Simulation summary

crystal	space group	functional	electron band mass [mₑ]
U3SrTl4O12	#229	DFT (r2SCAN)	7.30
C7H14Cl2N6OS2	#2	r2SCAN+rVV10	9.50
C19H11NO3	#2	r2SCAN+rVV10	4.70
C11H15N3O6S	P21	r2SCAN+rVV10	9.10
HgZrF6	Fm-3m	DFT (r2SCAN)	0.86
LiKCN2	#13	DFT (r2SCAN)	0.95
C16H30Si2	#2	r2SCAN+rVV10	18.00
SrAl2Se4O12	#2	DFT (r2SCAN)	2.70
RhScO3	#62	DFT (r2SCAN)	2.40
GdPb4Sb3O13	#160	DFT (r2SCAN)	0.37
RuEuBa2O6	#12	DFT (r2SCAN)	4.90
Tl3Cs2Br5	#12	r2SCAN+rVV10	1.00
NaLi2TiCl6	P1	r2SCAN+U	15.00
CdLi2Cs2F6	#12	DFT (r2SCAN)	0.59
NiPbRb2F6	#225	r2SCAN+U	2.60
K3PbCd2F9	P-3m1	DFT (r2SCAN)	0.54